{"formula": "free-standing Hf0.5Zr0.5O2 slab (parent phase: monoclinic P21/c, orientation: (-111), cation layers: 5)", "case": "interleaved Hf and Zr planes, each face modified by 4 replacement(s) of one O with 2 F per 44 Å² cell", "xc": "r²SCAN+rVV10", "remark": "not checked against measurements", "mean bond length of F bound to 3 cations (inside the film) [Å]": 2.29, "mean Bader charge of F bound to 3 cations (inside the film) [e]": -0.80}